Calculations on the nickel scandium fluoride NiScF5 (C2/c) (300 K) with r²SCAN+U yield a third-order force as a percentage of the second-order force for classical thermal displacements of 19, a percentage contribution of four-phonon processes to the scattering of heat-carrying phonons of 17 and a coherences' conductivity κ_C as a percentage of total lattice thermal conductivity of 22.
With DFT-r2SCAN, we obtain for Sr2Cu(BO3)2 (P21/c) (at 600 K) a third-order force as a percentage of the second-order force for classical thermal displacements of 21, a percentage contribution of four-phonon processes to the scattering of heat-carrying phonons of 18 and a coherences' conductivity κ_C as a percentage of total lattice thermal conductivity of 23.